ReCl5 + CH3OH → Re(CH3O)Cl4 + HCl protolysis transition state in the gas phase, along the triplet reaction coordinate by ωB97X-D3(BJ) => d(H–Cl) of the forming bond 1.44 angstrom, Mayer bond index for the forming H-Cl bond 0.68
encounter complex of ReCl5 and CH3CH(CH3)OH in the gas-phase protolysis yielding Re(CH3CH(CH3)O)Cl4 and HCl, spin multiplicity 3 by ωB97X-V => H-Cl bond distance (bond that forms during the reaction) 2.56 angstrom, Mayer bond order for the hydrogen–chlorine bond established in the course of the reaction 0.03